## bare Ru(0001), reaction RuCp2 → C10H9Ru* + H* (by C-H scission; RuCp2 = bis(cyclopentadienyl)ruthenium) at a full inhibitor layer of butanethiol (bound by BuSH → C4H9S* + ½ H2; 5.7 per nm²), less one molecule per cell,, 1.57 nm² cell
r2SCAN+rVV10 results
remark: an unconfirmed saddle
reacting C-H distance at the transition state: 1.62 Å
reacting H-Ru distance at the transition state: 1.75 Å
reacting C-Ru distance at the transition state: 2.12 Å

## oxidation of the Si–H bond in the silicon cluster model SiH(SiH3)2–H by HO2⁻ in aqueous solution, 1 further explicit water, etchant at 1 mol/L, multistep oxidation
r2SCAN-D4/SMD//B3LYP-D4 results
remark: this method missed its lab check; in ωB97M-V/SMD it lies below a neighboring minimum, so is no barrier from that side; with so few waters the separated reactants lie too high, so the etchant seems too reactive
Gibbs energy of the first transition state relative to the separated reactants (Si-O forms, 25 °C): 21.7 kJ/mol

## iPrOH adsorbed on W(110), with half a layer of O in threefold hollows (2×1), coverage 0.88 per nm², intact
vdW-DF2 results
remark: not checked against measurements
adsorption energy (negative if bound): -0.82 eV

## dissociative electron attachment to gas-phase AlH2(OH) producing AlH2⁻ and OH
CCSD(T)//ωB97X-D3(BJ) results
remark: not checked against measurements
thermochemical threshold energy at 0 K: 4.47 eV